First-principles data

According to HSE06 hybrid DFT, HfTaSeTe3 (space group Pm) (-2% biaxial strain in the (001) plane) has an electronic DOS in a window of about ±0.2 eV centered on the Fermi energy of 0.382 states/eV per atom.
According to r2SCAN meta-GGA, merenskyite (palladium ditelluride) has an electronic DOS in a window of about ±0.2 eV centered on the Fermi energy of 0.466 states/eV per atom and a mean Fermi speed of 6.253 10⁵ m/s.